Calculated properties

r²SCAN on r²SCAN+rVV10 geometries gives a surface Ru atom (bonded to 9 Ru, and to O of the adsorbate; 0.1 Å above the adsorbate-free surface's top heavy atom; one of 3 alike) beside the adsorbed product of the step OMe* → O* + CH3* (earlier: OMe is adsorbed alone) on adsorbate-free Ru(0001) (coverage 0.99 per nm²) (remark: the product may have lower forms) a ground-state partial charge on Ru from Bader analysis of 0.21 e, a Bader atomic charge q(Ru) in the core-hole final state, hole charge counted of -0.09 e and a max–min spread in initial-state Ru 3d5/2 chemical shifts among like atoms of 0.06 eV.
r²SCAN on r²SCAN+rVV10 geometries predicts that a surface Ru atom (bonded to H, 6 Al and 4 Ru, and to C and B of the adsorbate; 0.1 Å above the adsorbate-free surface's top heavy atom; one of 2 alike) beside intact adsorbed BMe3 on clean RuAl(110) slab (coverage 1.00 per nm²) has a ground-state partial charge on Ru from Bader analysis of -1.56 e and a Bader atomic charge q(Ru) in the core-hole final state, hole charge counted of -1.42 e.